SiHCl3(a) → SiCl3(a) + H(a) on Si-terminated Mo3Si(110) predosed to a coverage of 14.8 F atoms/nm², 1.35 nm² of surface per periodic cell by r2SCAN+rVV10//rev-vdW-DF2 (remark: not checked against measurements; the surface itself rearranges; the layer rearranges into a lower form than its reference; the layer rearranges into a higher form than its reference, and a lower one may exist; the layer has a lower arrangement that the search missed; may include a further rebuilding of the surface) -> reaction energy (each species adsorbed separately) -0.23 eV
Hhfac adsorbed on Al/Cu-terminated η2-CuAl(001) (axes b < c < a), Hhfac: hexafluoroacetylacetone (enol) by detailed balance with unit sticking on RPBE//rev-vdW-DF2 (remark: the same calculation in rev-vdW-DF2 missed its lab check on binding energies) -> log10 of the desorption rate constant in s⁻¹ (200 °C) 3.7, log10 of the desorption rate constant in s⁻¹ (300 °C) 6.4, log10 of the desorption rate constant in s⁻¹ (400 °C) 8.2
gaseous ReF2, name: rhenium difluoride by binary-encounter-Bethe (BEB) theory on Hartree-Fock orbitals with an ωB97M-V threshold (remark: not checked against measurements) -> total electron-impact ionization cross section at 12 eV 0.208 Å²
a Si dangling bond (backed by three O) with Sb in place of the Si near the interface of SiO2 on Si0.75Ge0.25(110) strained to Si, 4.3 Å into the amorphous SiO2 from interface 2 by DFT-HSE06 (remark: one site in one model; not checked against measurements) -> passivation reaction energy (negative if exothermic) exchanging atoms with rhombohedral Sb and Si (Fermi level at mid-gap of Si0.75Ge0.25) 1.77 eV
pristine monoclinic HfO2(-111), O atom (bonded to C; 5.4 Å above the adsorbate-free surface's top heavy atom) of intact adsorbed W(CO)6, 0.76 nm⁻² coverage by r2SCAN+rVV10 -> bond length O-C 1.15 Å
amorphous multicomponent oxide with In, Ga and Zn cations in a mole ratio of 1:3:6, O atom (bonded to 1 Ga and 3 Zn; 2.39 Å from the defect) at an O vacancy holding one H (charge -1; as H on metal; the missing O was bonded to 1 In, 1 Ga and 2 Zn; nearest metals Zn at 1.6 Å, Zn at 1.8 Å, Ga at 2.2 Å, In at 2.3 Å and Zn at 2.6 Å) by HSE06 on r2SCAN geometries (remark: such values missed their lab check; a learned potential made the glass; it may ionize in a larger cell; metals trap two of the electrons, and in HSE06 such forms are almost never as stable as charge +1) -> quadrupole coupling C_Q of ¹⁷O 1.50 MHz
interstitial O near the a-HfO2/a-In3GaZn2O8 interface, 0.3 Å into the amorphous In3GaZn2O8 layer from interface #2, charge-0 geometry bonded to 1 Hf + 1 In + 1 O, charge--2 geometry bonded to 2 Hf + 1 In by HISS (remark: one site in one model; a metastable level in HSE06; not converged with the cell's size; its depth differs with its charge; the same calculation in HSE06 missed its lab check) -> transition level above valence band of amorphous In3GaZn2O8 (-1/-2) 1.94 eV
the reaction HCOOH* → HCOO* + H* on Ru(10-15) precovered with 5.9 C2H5 per nm², 1.35 nm² cell by harmonic transition-state theory on RPBE//rev-vdW-DF2 (remark: the layer rearranges into a lower form than its reference; the layer rearranges into a higher form than its reference, and a lower one may exist; the layer has a lower arrangement that the search missed; the search may have missed a lower arrangement of the layer) -> log10 of the backward rate constant in s⁻¹ (300 °C, per site at unit coverages) 4.5
an N vacancy with added F near the interface of Al2SiO5 on GaN(0001), 1.5 Å into the GaN from interface 1, the Ga face, (0001), of GaN against Al2SiO5 by TASK (remark: one site in one model; a metastable level in HSE06; its depth differs with its charge; the same calculation in HSE06 missed its lab check) -> transition level above valence band of GaN (+1/0) 1.31 eV
TiAl3 (space group I4/mmm, no. 139), V dissolved, Δμi ≤ 0 and vacancy E_f ≥ 0 as the only bounds on the rich limits, no limits from other compounds by PBEsol on r2SCAN geometries (remark: the same calculation in r2SCAN missed its lab check; this route is in doubt) -> equilibrium activation energy of diffusion by Al vacancies, from its most stable site (Ti-rich) 2.95 eV, equilibrium activation energy of diffusion by Al vacancies, from its most stable site (Al-rich) 5.45 eV
the aqueous conversion of [SiO(C7H4O3)(OH)2]²⁻ (tetrahedral, singlet, ligand bound by 1 phenolic O) to [Si(C7H4O3)(OH)4]²⁻ (trigonal bipyramidal, singlet, ligand bound by 1 phenolic O), balanced by liquid water; ligand, in any protonation state: salicylate by r2SCAN-D4/SMD//B3LYP-D4 with no outer waters (remark: not checked against measurements) -> standard Gibbs energy change at 25 °C 7.2 kJ/mol
amorphous SiO2 with a free OH density of 1.4 nm⁻², etch step (*O)SiF3 + HF(g) + NH3(g) → *OH + NH3(g) + SiF4(g) (HF breaking the last Si-O back bond, with NH3 as the proton's relay; once the site has reacted with 2 HF), scission of the 1.59 Å bond at the Si with starting bonds Si-F 1.56, 1.57, 1.58 Å and Si-O 1.59 Å, in-plane cell area 1.45 nm² by HSE06-D3(BJ)//r2SCAN+rVV10 (remark: one patch of a glass that a learned potential made; one site of one small amorphous model; the saddle covers only a later part of the step; the surface is metastable, as it has a lower form) -> calculated gap of the thin slab with its surface states (at the transition state) 6.75 eV
clean (100) surface of copper, band of the antisymmetric C-H stretch of CH3 bonded to N (2 modes per cell) at the reacting site after the step SiMe3(NMe2) → SiMe3* + NMe2*, cell covering 1.0 square nanometres by r2SCAN+rVV10 (remark: such values missed their lab check in r2SCAN+rVV10; the product may have lower forms) -> harmonic wavenumber of the band's lowest mode 2985 cm-1, harmonic wavenumber of the band's highest mode 2995 cm-1
orthorhombic Pca2₁ Hf0.5Zr0.5O2, (101) film, biaxial strain ε = -2%, one quasi-random cation arrangement in a Hf16Zr16O64 cell by r2SCAN+rVV10 -> mean Bader charge of Hf 2.73 e
CoAl (space group Pm-3m, no. 221), compressed along the [110] axis, cell otherwise free to relax by DFT-r2SCAN (remark: run without spin, though a magnetic state lies lower at the highest stress) -> stiffness of the softest long-wavelength acoustic wave (at 10% compressive strain) 30.0 GPa
2H-WS2 (space group P63/mmc), Cl on S's site next to Ta on W's site, 2H polytype, at the measured lattice, charge 0, atom: Ta with 5 S at 2.42 to 2.43 Å and 1 Cl at 2.50 Å, part of the defect by r2SCAN ΔSCF (remark: such values missed their lab check, which had only other elements; the frozen core may make Ta's shifts 10 to 20% too large) -> core-level Ta 4f binding-energy shift (relative to Ta on W's site at charge -1) 0.72 eV, initial-state part of the Ta 4f shift (relative to Ta on W's site at charge -1) 0.75 eV, final-state (screening) part of the Ta 4f shift (relative to Ta on W's site at charge -1) -0.03 eV
MgF2(s) (space group P42/mnm), etch reaction MgF2(s) + CH3CN(g) → MgF2(CH3CN)(g) by rev-vdW-DF2//r2SCAN+rVV10 (remark: only r2SCAN+rVV10 has a lab check's verdict) -> overall reaction energy per atom removed 2.82 eV
theta-Al2O3, H–Hf complex (H_i–Hf_Al), charge +1, spin 1/2, on the Al site with 6 O at a mean 1.93 Å, about Cs symmetry, nucleus: Al with 6 O at 1.82 to 2.02 Å, 4.09 Å from the atom with the most spin, mean of 2 alike by DD-PBE0 on HSE06 geometries (remark: this charge is never the stable one; the isotropic part lacks core polarization) -> isotropic ²⁷Al hyperfine coupling a 41.5 MHz, axial ²⁷Al hyperfine coupling b (A∥ = a + 2b) 1.85 MHz
•N≡Ga3 dangling bond with an added F, near the interface of HfO2 on GaN(0001), in the GaN, 1.2 Å away from interface 2 with HfO2, nitrogen face (000-1) by TASK (remark: one site in one model; a lower structure may be missing; the passivant doesn't stay bonded at the defect; the defect moves or rebonds away from this site; its depth differs with its charge; the same calculation in HSE06 missed its lab check) -> transition level above valence band of GaN (-1/-2) 0.66 eV
fluorinated bixbyite In2O3(111), with 3.4 F per nm², ligand transfer F* + SnCl4 → Cl* + SnFCl3, which hands Cl to a top In atom (originally bonded to 3 O and 3 F), 1.78 nm² cell by r2SCAN+rVV10 -> length of the new Cl-In bond in the product 2.62 Å
amorphous multicomponent oxide with In, Ga and Zn cations in a mole ratio of 5:1:6, O atom (bonded to 1 In and 3 Zn at 1.88 to 2.18 Å), quenched structure 5, no defects by DFT-r2SCAN (remark: such values missed their lab check; a learned potential made the glass) -> quadrupole coupling C_Q of ¹⁷O 1.53 MHz, field-gradient asymmetry η 0.62
Mo growth on Mo(111) by thermal ALD with sequential exposures to MoO2(acetylacetonate)2 and NH3, doses: 10 Pa for 2 s then 100 Pa for 10 s, with 5 s purges, acac: acetylacetonate by a mean-field microkinetic model on rev-vdW-DF2 (worse than guessing on published processes) (remark: this model missed its lab check; the precursor already loosens a ligand as it lands; the model has no sink for the precursor's carbon, so any that stays limits growth; saturation is unsure, as dense layers rebuild the surface; no growth of Mo, with solid MoC favoured; that may be false, as this functional puts deposition too far uphill) -> net Mo growth per cycle (400 °C) 0.00 atoms/nm²
polar orthorhombic (Pca21) HfO2 with Y on 3.12% of the cation sites and V on 3.12% of the cation sites, stress-free, one quasi-random Hf30YVO64 cell, uniform polarization reversal with oxygen crossing the cation planes, through Pbcm by DFT-PBEsol (remark: the same calculation in r2SCAN+rVV10 missed its lab check; real films switch at far lower fields) -> intrinsic coercive field from the path's steepest slope (forward) 17.6 MV/cm, intrinsic coercive field from the path's steepest slope (backward) 16.4 MV/cm
NiAl (space group Pm-3m, no. 221), La substitutional on Al, Δμi ≤ 0 and vacancy E_f ≥ 0 as the only bounds on the rich limits, no limits from other compounds by PBEsol on r2SCAN geometries (remark: not checked against measurements) -> solution energy (Ni-rich, La from bulk La) 2.37 eV, solution energy (Al-rich, La from bulk La) 3.48 eV
aqueous cleavage of the Si-Sb bond of SiH2(OH)-SbH2 (a cluster model of antimony-doped silicon) by OH⁻ with N(CH3)4⁺, 3 extra explicit H2O, [preassociated etchant] = 1 M, direct route, no adduct by ωB97M-V/SMD//B3LYP-D4 (remark: this method missed its lab check; the change with temperature is unreliable) -> Gibbs energy barrier at 80 °C (largest rise from the reactants or any minimum reached first) 57.9 kJ/mol, log10 of the Eyring rate per bond in s⁻¹ (80 °C, 1 mol/L of preassociated etchant) 4.3
antipolar Pbca phase of Hf0.5Zr0.5O2 with 3.12% cation-site La and 1.56% anion-site H substitution, fully relaxed Zr16Hf15LaO63H supercell, one special quasi-random structure by r2SCAN+rVV10 -> mean Bader charge of La 2.12 e, mean Bader charge of Hf 2.72 e, mean Bader charge of Zr 2.69 e, mean Bader charge of O -1.35 e, mean Bader charge of H -0.63 e
adsorbed AlH(CH3)2 splitting into adsorbed AlH(CH3) and adsorbed CH3 on the Al-terminated (100) facet of RuAl, precovered with 11.2 CO nm⁻², 1.07 nm² of surface per periodic cell by harmonic transition-state theory on optB88-vdW//rev-vdW-DF2 (remark: the same calculation in rev-vdW-DF2 missed its lab check on clean surfaces' barriers; the layer rearranges into a higher form than its reference, and a lower one may exist; the barrier may be too low, as DFT didn't follow the whole path) -> log10 of the reaction probability per collision from the gas (300 °C, if the layer doesn't block it) -20.8
NH2/H-terminated AlN(10-10) (one NH2 on each surface Al, one H on each surface N), band of the bend of NH bonded to three Al (the 2nd highest in wavenumber of 4 such; one mode per cell) at the reacting site after the step N-H* + HfCl4 → N-HfCl3* + HCl, cell covering 0.9 square nanometres by r2SCAN+rVV10 (remark: not checked against measurements; noisy force constants; the product may have lower forms) -> infrared intensity (per cell, field normal to the surface) 2.6 km/mol
(111) face of bare silver, ordered monolayer of the alcohol C4H10O (R-OH → RO* + ½ H2, R = butyl), Γ = 4.63 molecules nm⁻², 1/cell by rev-vdW-DF2 (remark: this kind of calculation missed its lab check) -> monolayer thickness (from the uncoated surface's top atom to the molecules', not counting H) 5.6 Å
Si-H bond oxidation by H2SO5 in aqueous solution (Si cluster model Si(SiH3)(OH)2-H), 3 extra waters included explicitly, relative to the preassociated etchant at 1 M, multistep oxidation path by r2SCAN-D4/SMD//B3LYP-D4 (remark: this method missed its lab check) -> Gibbs energy of the reactant complex relative to the separated reactants (25 °C) 10.5 kJ/mol, Gibbs energy of the first transition state relative to the separated reactants (Si-O forms and H transfer, 25 °C) 49.8 kJ/mol, Gibbs energy of the intermediate relative to the separated reactants (adduct, 25 °C) 35.4 kJ/mol, Gibbs energy of the second transition state relative to the separated reactants (H-O forms, Si-H breaks, O-O breaks and 2 H transfers, 25 °C) 43.5 kJ/mol, Gibbs energy of the product complex relative to the separated reactants (25 °C) -444.4 kJ/mol
zircon-type HfSiO4, Y–N complex (Y_Hf–N_O), charge 0, spin 1, about Cs symmetry, nucleus: Si with 3 O at 1.58 to 1.60 Å and 1 N at 1.77 Å, 1.77 Å from the atom with the most spin by PBEsol on HSE06 geometries (remark: the isotropic part lacks core polarization) -> isotropic ²⁹Si hyperfine coupling a 23.7 MHz, axial ²⁹Si hyperfine coupling b (A∥ = a + 2b) -0.32 MHz
(001)-oriented polar orthorhombic HfO2 (space group Pca2_1) between short-circuited titanium-terminated TiN(111) electrodes, 8 cation planes thick, rock-salt TiN strained to fit the film, abrupt single-domain model, polarization counted from cubic fluorite, with 1/2 O added and 1/2 H added for each outermost cation at its top interface, polarized toward the top interface by LDA on r2SCAN+rVV10 geometries (remark: not checked against measurements) -> out-of-plane electric field in the film (negative if it opposes the polarization) 0.6 MV/cm